DFT results

crystal & space group & case & method & maximum change in position of a host atom [Å] \\
\hline
Al5P4Sb & Cm, #8 & neutral P self-interstitial, 30-atom cell & r²SCAN & 0.751 \\